Compound & Space group & Case & Theory & Remark & Surface formation energy [J/m2] \\
\hline
Hf$_{15}$WO$_{32}$(010) slab & #8 & - & r2SCAN & - & 1.43 \\
ordered Ta$_{0.5}$Nb$_{0.5}$Tc(100) slab & #225 & - & r2SCAN & - & 3.23 \\
Ca$_7$PbZr$_8$(BO$_3$)$_{16}$(01$\bar{1}$2) slab & #148 & - & r2SCAN & - & 0.77 \\
CdAl$_4$P$_4$Se(11$\bar{2}$3) slab & #160 & - & r²SCAN+rVV10 & may be polar & 1.09 \\
HfTi$_4$N$_4$(001) slab & #87 & - & r²SCAN+rVV10 & - & 1.87 \\
Sc$_2$Ge(100) slab & #62 & - & r2SCAN & - & 1.46 \\
ErPtSi(201) slab & #62 & - & r2SCAN & - & 1.57 \\
AgCuHgGeTe4 & I-4 & (123) surface & r2SCAN & - & 0.34 \\
Pb18TiSnO22 & I4 & (001) surface & r²SCAN+rVV10 & - & 0.37 \\
Ta$_2$Mn$_3$Ru(11$\bar{2}$2) slab & #194 & - & r2SCAN & - & 2.60 \\
Hf$_2$Ni$_3$Al$_5$(010) slab & #36 & no spin & r2SCAN & - & 1.89 \\
PbSnSe2 & R-3m & (21-34) surface & RPBE & perhaps lowered by a distortion & 0.06 \\
Sr$_2$Rh$_3$Cu(0001) slab & #166 & - & r2SCAN & - & 0.96 \\
RbCd$_4$As$_3$(10$\bar{1}$1) slab & #166 & - & r2SCAN & - & 0.40 \\
Zr$_2$PtSi$_2$(001) slab & #12 & - & r2SCAN & - & 1.89 \\
PrPd3S4 & Pm-3n & (221) surface & RPBE & - & 0.57 \\